DFT results

Task: estimate the PET-OMat-S (machine-learned potential) result for a neutral Vac<sub>Mn</sub> center in MnIr<sub>4</sub>Ga<sub>3</sub> (I4/mmm) (32-site supercell, all Δμ = 0 relative to the elemental phases).
Answer: defect formation energy 1.18 eV

Q: What does PET-OMAD-S (machine-learned potential) give for a neutral Vac<sub>Si</sub> center (site 2 of 4) in Ge<sub>7</sub>Si<sub>4</sub>C<sub>3</sub> (R3m) (42-site supercell, all Δμ = 0 relative to the elemental phases)?
A: The defect formation energy is 0.30 eV.

Q: What does PET-MAD-S 1.6 (machine-learned potential) give for a neutral Vac<sub>Nb</sub> center in Nb<sub>2</sub>CN (Cmc2<sub>1</sub>) (32-site supercell, all Δμ = 0 relative to the elemental phases)?
A: The defect formation energy is 4.98 eV.

Task: estimate the r2SCAN+SOC result for a neutral Vac<sub>Ag</sub> center (next to 3 Ag and 5 Au) in Ba<sub>2</sub>Au<sub>5</sub>Ag<sub>5</sub> (Pmmm) (24-site supercell, all Δμ = 0 relative to the elemental phases) (remark: doubtful: it includes the strain energy of another functional's geometry).
Answer: defect formation energy 0.74 eV

Q: What does r2SCAN+D4 give for a neutral Cd<sub>Zn</sub> center (site 1 of 3) in Cd<sub>5</sub>Zn<sub>3</sub>Se<sub>8</sub> (Cm) (32-site supercell, all Δμ = 0 relative to the elemental phases)?
A: The defect formation energy is 0.05 eV.

Q: What does r2SCAN+D3(BJ)-ATM give for a neutral O<sub>i</sub> center in BaCuGa<sub>3</sub> (I4mm) (25-site supercell, all Δμ = 0 relative to the elemental phases)?
A: The defect formation energy is -2.62 eV.

Q: What does DFT-PBEsol give for a neutral Sn<sub>Ge</sub> center in GeSi<sub>2</sub>C<sub>2</sub>Sn (P1) (24-site supercell, all Δμ = 0 relative to the elemental phases)?
A: The defect formation energy is 1.56 eV.

Q: What does SevenNet-0+D3(BJ) (machine-learned potential) give for a neutral La<sub>Sr</sub> center in SrLaAsS (R3m) (28-site supercell, all Δμ = 0 relative to the elemental phases)?
A: The defect formation energy is -0.64 eV.

Q: What does DFT-PBEsol give for a neutral N<sub>i</sub> center in MoIr<sub>6</sub>Rh (P-6m2) (24-site supercell, all Δμ = 0 relative to the elemental phases)?
A: The defect formation energy is 2.43 eV.

Q: What does DFT-HSE06 give for a neutral Sr vacancy (site 2 of 2) in Sr3MnN3 (Cmcm) (28-atom cell, from the pure elements) (remark: doubtful: it includes the strain energy of another functional's geometry)?
A: The defect formation energy is 3.13 eV.

Task: estimate the PET-OMat-S (machine-learned potential) result for a neutral Vac<sub>Te</sub> center (site 1 of 3) in Cd<sub>8</sub>Se<sub>3</sub>Te<sub>5</sub> (Cm) (32-site supercell, all Δμ = 0 relative to the elemental phases).
Answer: defect formation energy 2.29 eV

Task: estimate the PET-OMAD-S (machine-learned potential) result for a neutral S<sub>Se</sub> center (site 5 of 5) in TaSn<sub>2</sub>SSe<sub>5</sub> (P3m1) (36-site supercell, all Δμ = 0 relative to the elemental phases) (remark: doubtful: it includes the strain energy of another functional's geometry).
Answer: defect formation energy -0.28 eV

Q: What does DFT-r2SCAN give for a neutral Zn<sub>Hf</sub> center (18-fold site) in Hf<sub>3</sub>Cu<sub>2</sub>Zn<sub>9</sub> (C2/m) (28-site supercell, all Δμ = 0 relative to the elemental phases)?
A: The defect formation energy is 1.25 eV.

Task: estimate the MACE-MPA-0 (machine-learned potential) result for a neutral Zr vacancy (site 1 of 2) in Zr4NbC5 (R-3m) (30-atom cell, from the pure elements).
Answer: defect formation energy 7.25 eV

Q: What does r2SCAN+SOC give for a neutral Ti vacancy in TiNb3C2N2 (R3m) (32-atom cell, from the pure elements)?
A: The defect formation energy is 4.92 eV.

Task: estimate the DFT-r2SCAN result for a neutral Vac<sub>Ga</sub> center in Hf<sub>6</sub>CuGa<sub>2</sub> (P-62m) (27-site supercell, all Δμ = 0 relative to the elemental phases).
Answer: defect formation energy 3.39 eV

Task: estimate the DFT (LDA) result for a neutral H<sub>i</sub> center in YCuS<sub>2</sub> (P2<sub>1</sub>/c) (32-site supercell, all Δμ = 0 relative to the elemental phases) (remark: doubtful: it includes the strain energy of another functional's geometry).
Answer: defect formation energy 0.81 eV

Task: estimate the PET-OMat-S (machine-learned potential) result for a neutral O vacancy in CuO (P42/mmc) (under +1.5% of biaxial strain in the (001) plane, 32-atom cell, Cu-rich).
Answer: defect formation energy 0.73 eV

Task: estimate the SevenNet-0 (machine-learned potential) result for a neutral Hg-on-Se antisite (site 2 of 2) in Hg3SeTe2 (P3m1) (36-atom cell, from the pure elements).
Answer: defect formation energy 0.67 eV

Q: What does SevenNet-l3i5+D3(BJ) (machine-learned potential) give for a neutral Vac<sub>Ga</sub> center (site 2 of 3) in Ga<sub>3</sub>Al<sub>2</sub>N<sub>2</sub>P<sub>3</sub> (Cm) (30-site supercell, all Δμ = 0 relative to the elemental phases)?
A: The defect formation energy is 2.38 eV.

Q: What does r2SCAN+SOC give for a neutral Vac<sub>Sr</sub> center in Sr<sub>2</sub>Au<sub>6</sub>Ge<sub>3</sub> (P31m) (33-site supercell, all Δμ = 0 relative to the elemental phases) (remark: doubtful: it includes the strain energy of another functional's geometry)?
A: The defect formation energy is 3.62 eV.

Q: What does DFT-r2SCAN give for a neutral Ga<sub>Al</sub> center (site 2 of 3) in GaAl<sub>5</sub>Sb<sub>6</sub> (R3) (48-site supercell, all Δμ = 0 relative to the elemental phases)?
A: The defect formation energy is 0.10 eV.

Q: What does DFT-HSE06 give for a neutral In<sub>La</sub> center in La<sub>3</sub>RhIn<sub>3</sub>Si<sub>2</sub> (P31m) (27-site supercell, all Δμ = 0 relative to the elemental phases) (remark: doubtful: it includes the strain energy of another functional's geometry)?
A: The defect formation energy is 2.55 eV.

Task: estimate the DFT-PBEsol result for a neutral Ga<sub>As</sub> center (site 6 of 6) in Ga<sub>7</sub>PAs<sub>6</sub> (R3m) (42-site supercell, all Δμ = 0 relative to the elemental phases) (remark: doubtful).
Answer: defect formation energy 1.95 eV

Q: What does DFT-HSE06 give for a neutral Co<sub>Zr</sub> center in Hf<sub>2</sub>Zr<sub>2</sub>Co<sub>2</sub>In<sub>5</sub> (P2/m) (33-site supercell, all Δμ = 0 relative to the elemental phases) (remark: doubtful: it includes the strain energy of another functional's geometry)?
A: The defect formation energy is -0.14 eV.

Q: What does SevenNet-l3i5+D3(BJ) (machine-learned potential) give for a neutral He<sub>i</sub> center in RbGeO<sub>6</sub>I (P312) (27-site supercell, all Δμ = 0 relative to the elemental phases)?
A: The defect formation energy is 0.16 eV.

Task: estimate the r2SCAN+SOC result for a neutral Se-on-Te antisite (site 7 of 7) in HgZn7SeTe7 (Pm) (32-atom cell, from the pure elements) (remark: doubtful: it includes the strain energy of another functional's geometry).
Answer: defect formation energy -0.29 eV

Q: What does DFT-HSE06 give for a neutral Zr<sub>i</sub> center in Zr<sub>4</sub>InN (P2/m) (24-site supercell, all Δμ = 0 relative to the elemental phases) (remark: doubtful: it includes the strain energy of another functional's geometry)?
A: The defect formation energy is 5.21 eV.

Task: estimate the DFT-PBEsol result for a neutral Ga vacancy (8-fold site) in CaIrGa3 (I4mm) (25-atom cell, from the pure elements) (remark: doubtful).
Answer: defect formation energy 1.65 eV

Q: What does DFT-PBEsol give for a neutral Vac<sub>Pt</sub> center (site 1 of 4) in Sc<sub>2</sub>CrPt<sub>9</sub> (P4/mmm) (24-site supercell, all Δμ = 0 relative to the elemental phases)?
A: The defect formation energy is 2.10 eV.

Q: What does PET-MAD-S 1.6 (machine-learned potential) give for a neutral Hf vacancy in Mg2Sc3Hf (P4/mmm) (24-atom cell, from the pure elements)?
A: The defect formation energy is 2.29 eV.

Q: What does DFT-PBEsol give for a neutral Ga<sub>Sn</sub> center in Mg<sub>5</sub>GaSn (P4/mmm) (28-site supercell, all Δμ = 0 relative to the elemental phases)?
A: The defect formation energy is 0.31 eV.